Calculated properties

NbHfSi2C4 (space group P3m1, trigonal)
functional: DFT-LDA
DOS near EF (about ±0.2 eV): 0.374 states/eV per atom

Ag4Pd5 (space group C2/m, monoclinic)
functional: r2SCAN meta-GGA
DOS near EF (about ±0.2 eV): 0.596 states/eV per atom

AlB2-type MgB2
functional: DFT-LDA
DOS near EF (about ±0.2 eV): 0.233 states/eV per atom
average Fermi velocity: 8.443 10⁵ m/s

Cd2OTe (space group I-42d, tetragonal), (100) in-plane biaxial strain of +0.75%
functional: GGA-PBEsol
DOS near EF (about ±0.2 eV): 0.134 states/eV per atom
E_strain: 0.310 meV/atom
mean biaxial stress (tension positive): 0.296 GPa

PbAgEr (space group P-62m, hexagonal)
functional: GGA-PBEsol
DOS near EF (about ±0.2 eV): 2.778 states/eV per atom
spin polarisation near the Fermi level: -85.14 %
largest on-site spin moment: 2.467 μB

SnGa2PtSr (space group I4mm, tetragonal), at p = 10 GPa
functional: MS2
DOS near EF (about ±0.2 eV): 0.354 states/eV per atom

ZnAg3Y4 (space group P4/mmm, tetragonal)
functional: DFT-LDA
DOS near EF (about ±0.2 eV): 0.746 states/eV per atom

Pt8Ti (space group I4/mmm, tetragonal), ε_[001] = -1%, uniaxial
functional: GGA-PBEsol
DOS near EF (about ±0.2 eV): 0.908 states/eV per atom
E_strain: 0.858 meV/atom
uniaxial stress (+ tensile, − compressive): -1.815 GPa

CaCu5-type Co5Y, ε_[11-20] = -2%, uniaxial
functional: GGA-PBEsol
DOS near EF (about ±0.2 eV): 1.550 states/eV per atom
spin polarisation near the Fermi level: -76.38 %
largest on-site spin moment: 1.466 μB
E_strain: 2.476 meV/atom
uniaxial stress (+ tensile, − compressive): -3.173 GPa
measured: unstrained Co5Y (CaCu5 type, P6/mmm): ordered moment 1.72 μB (for Co, 3g site, neutron diffraction)

Au3Cu (space group Imm2)
functional: HSE06 hybrid DFT
DOS near EF (about ±0.2 eV): 0.246 states/eV per atom
average Fermi velocity: 11.67 10⁵ m/s

GaZr4Si (space group I422, tetragonal), at p = 3 GPa
functional: optPBE-vdW
DOS near EF (about ±0.2 eV): 0.761 states/eV per atom

Pt2Mo (space group Immm, orthorhombic), (010) in-plane biaxial strain of -2%
functional: GGA-PBEsol
DOS near EF (about ±0.2 eV): 0.591 states/eV per atom
average Fermi velocity: 5.614 10⁵ m/s
E_strain: 18.37 meV/atom
mean biaxial stress (tension positive): -10.37 GPa

CdPd2La2 (space group P4/mbm, tetragonal)
functional: GGA-PBEsol
remark: doubtful
DOS near EF (about ±0.2 eV): 0.705 states/eV per atom

Nb8Re (space group I4/mmm), at 12 GPa
functional: HSE06 hybrid DFT
DOS near EF (about ±0.2 eV): 0.882 states/eV per atom

CsTcF6 (space group R-3m)
functional: GGA-PBEsol
remark: doubtful: the average over energy may be far from the value at the Fermi level itself, and can even change the other way
DOS near EF (about ±0.2 eV): 1.924 states/eV per atom

Ir2RuTi (space group P4/mmm, tetragonal)
functional: DFT-LDA
DOS near EF (about ±0.2 eV): 1.055 states/eV per atom
average Fermi velocity: 4.096 10⁵ m/s

B4P2NSb (space group P3m1, trigonal)
functional: HSE06 hybrid DFT
DOS near EF (about ±0.2 eV): 0.103 states/eV per atom

Rh5Al3 (space group Cmmm)
functional: r2SCAN meta-GGA
DOS near EF (about ±0.2 eV): 0.535 states/eV per atom

SnAgNi2 (space group Ama2, orthorhombic)
functional: r2SCAN+rVV10
DOS near EF (about ±0.2 eV): 0.610 states/eV per atom

CoIr2Fe (space group Pmmn, orthorhombic), (001) in-plane biaxial strain of +2%
functional: r2SCAN meta-GGA
DOS near EF (about ±0.2 eV): 1.104 states/eV per atom
spin polarisation near the Fermi level: 15.06 %
largest on-site spin moment: 2.954 μB

TiCrPd4 (space group C2/m)
functional: r2SCAN meta-GGA
remark: not the ground state
DOS near EF (about ±0.2 eV): 0.649 states/eV per atom
spin polarisation near the Fermi level: 6.56 %
largest on-site spin moment: 3.398 μB

PtPd5La2Si (space group Cm, monoclinic), with the lattice vectors of Y2Pd5PtSi
functional: OFR2
DOS near EF (about ±0.2 eV): 0.367 states/eV per atom

AgLuSi (space group P-62m, hexagonal)
functional: GGA-PBEsol
DOS near EF (about ±0.2 eV): 0.153 states/eV per atom

AlGaAu2Sr (space group I-4m2, tetragonal)
functional: OFR2
DOS near EF (about ±0.2 eV): 0.480 states/eV per atom